DFT results

crystal; case; functional; remark; minimum Ta–N distance [Å]; mean change in the vectors of bonds distant from the dopant sites [Å]
substrate-free ZrO2 film with a thickness of 6 cation layers, cut parallel to the (100) plane of the polar Pca21 crystal; polar axis c, 1×2 cell, bare, 1 Ta for Zr and 1 N for O per 51 Å² cell, dopants in the outermost cation layer; r2SCAN+rVV10; not checked against measurements; 1.98; 0.01